First-principles data

Q: What does rev-vdW-DF2 give for Pt5 cluster adsorbed on the clean (-111) surface of monoclinic HfO2 (most stable configuration found, no reaction with the surface) (remark: the same calculation in r2SCAN+rVV10 missed its lab check; rests on an intact structure that is metastable against reacting with the surface)?
A: The cluster binding energy per atom vs. separated adatoms on the surface (positive = bound) is 1.29 eV and the dissociation energy for loss of one atom as an isolated adatom is 1.52 eV.

Q: What does PBE0-D3(BJ)//ωB97X-D3(BJ) give for the gas-phase dissociative electron attachment e⁻ + IMe → C4H5N2 (SMILES C[N+]1=[C-][N]C=C1) + CH3⁻ (parent molecule: 1,3-dimethylimidazol-2-ylidene) (remark: not checked against measurements)?
A: The thermochemical reaction threshold ΔE(0 K) is 3.21 eV.

Task: estimate the r²SCAN result for the Ni-Al compound NiAl (Pm-3m) ([100] tensile test at a constant confining pressure of 4 GPa, other stresses relaxed, stress and strain measured from the hydrostatically compressed state) (remark: past the first instability in r2SCAN).
Answer: enthalpy change ΔH at a tensile strain of 70% 1117.5 meV atom⁻¹

Task: estimate the r²SCAN result for Fe at the Si position (Fe_Si) in α-quartz SiO2 (M_tot = 5 μ_B at q = -1, M_tot = 4 μ_B at q = -2) (remark: such barriers missed their lab check, and real ones can be far lower).
Answer: classical barrier for electron capture at charge state -1 (configuration-coordinate diagram) 0.21 eV and ΔE_b for e⁻ capture (Marcus), initial charge state -1 0.20 eV

Task: estimate the HSE06 on r²SCAN geometries result for an In atom (bonded to 5 O; 3.99 Å from the defect) at an O vacancy (charge 0; the missing O was bonded to 2 In and 1 Zn; nearest metals Zn at 1.7 Å, In at 1.8 Å, In at 2.3 Å, Ga at 3.2 Å and Ga at 3.2 Å) in amorphous InGaZnO4 (cooled at 270 K/ps) (remark: such values missed their lab check, which had only other elements; a learned potential made the glass).
Answer: indium-115 quadrupolar coupling C_Q 215 MHz

Task: estimate the DFT-LDA result for wurtzite GaN containing 16.7 at.% lanthanum relative to total cations ((0001) thin film under +2% biaxial strain, one quasirandom Ga40La8N48 supercell) (remark: the same calculation in r2SCAN+rVV10 missed its lab check).
Answer: high-frequency dielectric constant perpendicular to the c axis 6.81 and extraordinary component of the high-frequency dielectric tensor, E ∥ c 6.75

Task: estimate the rev-vdW-DF2 result for Co(0001) with adsorbed BHCl (remark: this method missed its lab check).
Answer: E_form (ref. BH3(g), HCl(g), H2(g)) -2.49 eV

Task: estimate the HSE06 ΔSCF on r²SCAN+rVV10 geometries result for a C atom (bonded to H, 2 C and Ru; one of 7 alike) of intact adsorbed Ru(EtCp)2 on clean monoclinic ZrO2(-111) slab (θ = 0.75 nm⁻²) (remark: its lab check passed, but had no case like this).
Answer: BE(C 1s) relative to E_vac of the surface prior to adsorption (single-line experimental calibration) 290.08 eV

Task: estimate the HISS result for a Si dangling bond (backed by two Si and one O) near the interface of HfO2/SiO2 on Si(001) (0.5 Å into the Si from interface 4, the lower (001) face of Si against SiO2, total charge 0, reaction: Si• + H2O → Si-OH + H) (remark: one path at one site in one model; the molecule starts bonded to another atom; the released atom ends up bonded, not free; not checked against measurements).
Answer: activation energy of the forward reaction 1.63 eV and total-energy change from initial to final state -0.16 eV

Task: estimate the HSE result for the oxygen monovacancy (V_O) in bixbyite In2O3 (charge state +2) (remark: a lower structure may have been missed; this charge state may not be the stable one).
Answer: separation between the vacancy site and its nearest In neighbour 2.32 Å, vacancy–In distance (2nd nearest In atom) 2.37 Å, distance of the 3rd closest indium atom from the vacancy center 2.39 Å, radial distance r from the vacancy to its 4th nearest indium atom 2.49 Å, separation between the vacancy site and its nearest O neighbour 2.53 Å and vacancy–O distance (2nd nearest O atom) 2.61 Å

Task: estimate the r²SCAN+rVV10 result for the etch step (*Si)SiF3 + HF(g) + H2O(g) → *SiH + H2O(g) + SiF4(g) (HF breaking the last Si-Si back bond, with H2O as the proton's relay; once the site has reacted with 2 HF) on Si0.5Ge0.5(100)-(2×1), with one H on each dimer atom (at the Si that starts bonded to F at 1.58, F at 1.59, F at 1.59 and Si at 2.33 Å, whose 2.33 Å bond breaks, 1.22 nm² cell) (remark: not checked against measurements; may include the relief of strain in an etched pit; one random arrangement of the alloy).
Answer: E(separated products) − E(separated reactants) -1.43 eV, reaction energy from separated reactants to adsorbed products -2.08 eV and ΔE for desorbing both volatile reaction products 0.66 eV

Task: estimate the ωB97X-D3(BJ) result for gaseous SnF4(C2H4)⁻ (doublet, anion of: (ethylene)tetrafluorotin).
Answer: shortest centre–ligand Sn–F bond distance 1.937 Å, center-to-ligand d_max(Sn–F) 1.989 Å, shortest centre–ligand Sn–C bond distance 2.173 Å, center-to-ligand d_max(Sn–C) 2.967 Å, smallest C2H4-Sn-F angle 90 degrees and largest C2H4-Sn-F angle 140 degrees

Q: What does ωB97X-D3(BJ) give for gaseous TaCl2Br (name: bromodichlorotantalum) (remark: a ground state's spin is unsure)?
A: The zero-point vibrational energy (ZPVE) is 0.079 eV.

Task: estimate the binary-encounter-Bethe (BEB) theory on Hartree-Fock orbitals with an ωB97M-V threshold result for gaseous AlMe(NMe2) (name: (dimethylamido)(methyl)aluminium) (remark: not checked against measurements).
Answer: electron-impact TICS at 50 eV 13.7 Å², electron-impact TICS at 70 eV 14.2 Å², electron-impact TICS at 100 eV 13.6 Å², electron-impact TICS at 200 eV 10.5 Å², electron-impact TICS at 500 eV 6.05 Å² and electron-impact TICS at 1000 eV 3.64 Å²

Q: What does r²SCAN+rVV10 give for the reaction Mo(CO)6 → Mo(CO)5* + CO* at a full inhibitor layer of C6H6 (bound by C6H6 → C6H5* + ½ H2; 2.6 per nm²) on bare Mo(110) (1.54 nm² cell) (remark: the inhibitors move aside, over an unknown barrier)?
A: The Bader charge of the reacting C atom at the transition state is 0.11 e.

Task: estimate the RPBE on r²SCAN+rVV10 geometries result for single Fe atom on unsupported 1H-phase MoTe2 monolayer with one substitutional O at an upper-face Te site (remark: not checked against measurements; assumes that the spin changes freely).
Answer: through-sheet diffusion barrier from the deepest site 1.06 eV

Task: estimate the PBEsol (partly with r²SCAN force constants) + T-matrix and Boltzmann transport result for As at the O position (As_O) in corundum (Al2O3) (direction-averaged, q = -1, n_def = 1e20 cm⁻³, carrier-phonon scattering not included) (remark: the same calculation in r2SCAN missed its lab check on dopants that give free carriers; the defect's scattering is probably a little low).
Answer: lattice thermal conductivity at room temperature with defect scattering from force-constant changes only 25.5 W m⁻¹ K⁻¹

Task: estimate the r²SCAN result for an In atom (with a share of the trapped electrons; neighbours O at 2.17, 2.20, 2.38 and 2.52 Å; nearest metal Zn at 2.80 Å; 1.74 Å from the defect) at an O vacancy (charge 0; the missing O was bonded to 1 In, 1 Ga and 2 Zn; nearest metals Zn at 1.7 Å, In at 1.7 Å, Ga at 2.0 Å, Zn at 2.4 Å and Zn at 3.5 Å) in amorphous mixed oxide of indium, gallium and zinc in the atomic proportions 2:1:3 (remark: such values missed their lab check, which had only other elements; a learned potential made the glass; it may ionize in a larger cell; includes a lasting rearrangement of the glass).
Answer: indium-115 quadrupolar coupling C_Q -352 MHz and electric field gradient asymmetry parameter 0.51

Task: estimate the r²SCAN + transition-state theory with r²SCAN vibrations result for aluminum–vanadium divacancy in Al-V compound Al3V (I4/mmm) (D0_22 structure) (remark: this method missed its lab check on diffusion in compounds; a lower path may exist; uses lower magnetic states in which it wasn't relaxed).
Answer: base-10 logarithm of the point-defect diffusivity (cm²/s) at 300 °C for migration within the basal plane -18.5

Task: estimate the rev-vdW-DF2//r²SCAN+rVV10 result for the reaction O(g) → O(surface) on initially bare Al(111), after adsorbing 10.9 O per nm² (0.83 nm² cell) (remark: r2SCAN+rVV10 missed its lab check).
Answer: mean energy change of the reaction on going from zero to this coverage -7.84 eV

Task: estimate the r²SCAN+rVV10 result for an isolated Co adatom on Ru(0001) under 3% biaxial tensile strain.
Answer: shortest distance to an Ru atom at the most stable adsorption site 2.40 Å, height above the topmost atom of the clean surface at the most stable adsorption site 1.68 Å, Bader charge in the ground-state adsorption site 0.18 e, absolute Hirshfeld spin moment of the adatom at its most stable site 2.29 μ_B and E(hcp) − E(fcc) -0.205 eV

Task: estimate the HSE06-D3(BJ)//r²SCAN+rVV10 result for the reaction H* + H* → H2(g) (recombinative desorption) at neighbouring atoms of two dimers in one row (Si-H and Si-H) on hydrogen-covered silicon (001) 2×1 surface (cell cross-section 2.36 nm² parallel to the surface) (remark: not checked against measurements).
Answer: reaction energy with products at infinite separation 2.33 eV, ΔE_rxn (adsorbed products, before desorption) 2.25 eV and desorption energy E_des (gaseous product) 0.08 eV

Q: What does ωB97X-D3(BJ) give for gaseous PbI4⁻ (doublet, anion of: lead tetraiodide)?
A: The central atom–ligand distance d(Pb–I) is 2.843 Å, the minimum bond angle θ(I–Pb–I) is 109 ° and the maximum I–Pb–I valence angle is 110 °.

Q: What does HSE give for a near-interface O vacancy with added NH, for a-SiO2 on a-InGaZnO4 (d_int = 6.4 Å (in a-InGaZnO4, from interface #1)) (remark: one site in one model; a nearby site is lower; a lower state of another sort isn't counted; a lower structure may be missing; the passivant doesn't stay bonded at the defect; includes a wider rearrangement of the stack; an unsure charge correction; not checked against measurements)?
A: The ΔE_pass vs. gas-phase N2 and H2 molecules, negative if exothermic, E_F at the mid-gap of a-InGaZnO4 is -0.14 eV and the reaction energy of defect + NH3 → passivated defect + H2 (negative if exothermic), Fermi level at mid-gap of amorphous InGaZnO4 is 0.97 eV.